crystal; space group; system; method; result
Cu3VSe4; I-42m; -; r2SCAN; V/N 20.8 Å3/atom
VP; I4₁md; -; r2SCAN; "Hill-averaged shear modulus GH 119.2 GPa; Young's modulus (Voigt–Reuss–Hill average) 294.8 GPa; c11 330.2 GPa; c12 160.8 GPa; c13 112.7 GPa; c33 266.1 GPa"
rhombohedral Lu₆MoO₁₂; R3̄; -3% uniaxial strain along [0001]; PET-OMat-S+D3(BJ) (machine-learned potential); "strain energy 8.882 meV per atom; σ_uniaxial (tensile > 0) -7.730 GPa"
corundum-type Mg₄Ta₂O₉; P3̄c1; P-3c1 order with 50% unlike pairs; HSE06@PBE; theoretical direct gap Eg,dir 6.183 eV
Hf₃Zr₃N₂; R32; -; N12; mean density of states in a window of roughly ±0.2 eV centred on EF 0.755 states/eV per atom
Au₅Al₃; P4/mmm; -; PBEsol; V/N 16.2 Å3/atom
CaAuBi; P6₃mc; +3% biaxial strain in the (0001) plane; MS-PBEl; "mean density of states in a window of roughly ±0.2 eV centred on EF 0.126 states/eV per atom; strain energy 17.80 meV per atom; ⟨σ∥⟩ (tension positive) 3.422 GPa"
MnRuIrGa; R3m; -; SevenNet-l3i5 (machine-learned potential); enthalpy of formation -0.36 eV per atom
chalcopyrite ZnSiP2; I-42d; -0.8% biaxial strain in the (110) plane; PET-OMat-S (machine-learned potential); V/N 19.1 Å3/atom
RbIrS₂; P3̄m1; -; r2SCAN; "hole effective mass (harmonic mean over directions) 0.951 m0; Hill-averaged shear modulus GH 42.60 GPa; Young's modulus (Voigt–Reuss–Hill average) 108.0 GPa; c11 160.4 GPa; c12 54.89 GPa"
Ti₄AuC₂As; P6̄m2; +1.5% uniaxial strain along [11-20]; PET-OMat-S (machine-learned potential); V/N 13.8 Å3/atom
TiFeN; P4/nmm; spins parallel; sX-LDA; net spin moment 1.02 μB/atom